Computed values

SiH2Cl2 on clean Cu(110), adsorbed as the whole molecule, 0.93 per square nanometre; rev-vdW-DF2 (remark: at best metastable, as a reacted form is lower in r2SCAN+rVV10); shortest bond from adsorbate Si to surface Cu 2.42 Å